Formula  System  Functional  θ_max(Cl–Ge–N) [deg]
gaseous GeCl3(NC4H8)⁻  doublet, anion of: trichloro(pyrrolidino)germane  ωB97X-D3(BJ)  102
gaseous GeCl3(NH2)  name: aminotrichlorogermane  ωB97X-D3(BJ)  115